{"compound": "pristine (111) facet of Rh", "system": "ordered monolayer of the alcohol C10H5F17O (R-OH → RO* + ½ H2, R = 1H,1H,2H,2H-perfluorodecyl), surface density 3.22 molecules per nm², 2 in each cell", "method": "rev-vdW-DF2", "remark": "this kind of calculation missed its lab check; such tilts were far too large", "tail tilt ⟨θ⟩ from the surface normal [degrees]": 36.5}
{"compound": "the reaction H2O* → OH* + H* on Mo(110) precovered with 5.3 Cl per nm²", "system": "1.12 nm² cell", "method": "harmonic transition-state theory on r2SCAN+rVV10//rev-vdW-DF2", "remark": "the same calculation in rev-vdW-DF2 missed its lab check on clean surfaces' barriers; any barrier to entering the layer is left out", "base-10 logarithm of the reaction probability per incident gas molecule at 300 °C, if not blocked by the layer": -2.8}
{"compound": "initially bare TiN(100), then modified (N replaced by O: 11.2 per nm²)", "system": "recoil ejection of O from the surface, kick along the outward normal to the O atom, which has 4 O-Ti bonds to the surface and is outermost, 0.71 nm² cell at 0 K", "method": "RPBE on r2SCAN geometries", "remark": "not checked against measurements", "single-point removal energy of neutral O with no geometry optimization [eV]": 8.30}
{"compound": "monoclinic HfO2", "space_group": "P21/c", "system": "Ti on Hf's site next to interstitial N, net spin 0 μB at charge -1 and 1 μB at charge -2, in a metastable form at charge -1", "method": "r²SCAN", "remark": "one charge is never the lowest (negative U); this method missed its lab check", "(-1/-2) CTL above the VBM [eV]": 3.56, "(-1/-2) CTL below the CBM [eV]": 1.03}
{"compound": "cyclo[CH(O)CHCHCHCH] adsorbed on Ir(100)", "method": "rev-vdW-DF2", "remark": "this method missed its lab check", "formation energy w.r.t. H2O(g) + CH4(g) + H2(g) [eV]": 3.95}
{"compound": "clean stepped Si(001)-2×1 with rebonded SB steps", "system": "reaction Ge2H6(g) → Ge2H5* + H* (dissociative adsorption) at the two atoms of the upper terrace's last dimer (bare Si and bare Si), slab model with a 4.73 nm² lateral cell", "method": "r2SCAN+rVV10", "remark": "the steps were kept buckled, though a level form with spins is lower in some methods", "R(Ge-Si) in the transition-state geometry, new bond [Å]": 3.03, "R(H-Si) in the transition-state geometry, new bond [Å]": 1.59, "transition-state interatomic distance of the Ge–H bond broken in the reaction [Å]": 1.82, "minimum possible magnitude of the imaginary frequency at the saddle point [1/cm]": 136}
{"compound": "dehydrated a-SiO2 (strained, exposed Si sites, 1.4 free OH nm⁻²)", "system": "C atom (bonded to O and Co; one of 2 alike) of intact adsorbed CoCp(CO)2, adsorbed at a surface density of 0.69 × 10¹⁴ per cm²", "method": "PBEsol ΔSCF on r2SCAN+rVV10 geometries", "remark": "its lab check passed, but had no case like this; one small patch, and a learned potential made the glass; the surface is metastable, as it has a lower form; at best metastable, as a reacted form is lower; less sure, as electrons probably drifted into a level that the hole pulls down", "C 1s core ionization energy (relative to the vacuum level of the surface with no adsorbate, calibrated using one experimental peak) [eV]": 293.93}
{"compound": "shorted TiN/PbZr0.5Ti0.5O3/TiN ferroelectric capacitor (tetragonal P4mm film, all layers (001)-oriented)", "system": "17 cation planes thick, ending in (Zr,Ti)O2, ordered alloy, rock-salt TiN strained to fit the film, abrupt single-domain model", "method": "TASK on r2SCAN+rVV10 geometries", "remark": "the same calculation in HSE06 missed its lab check; the electrode is strained by up to 5.5%; carriers spilled into the film in r2SCAN+rVV10, so barriers and fields reflect a pinned band edge, not the interface", "electron barrier Φe at the interface with negative bound polarization charge [eV]": 0.34, "Schottky barrier for electrons ΦBn (P toward the contact) [eV]": -0.34, "hole barrier height for polarization directed away from the interface [eV]": 3.07, "hole barrier Φh at the interface with positive bound polarization charge [eV]": 3.75}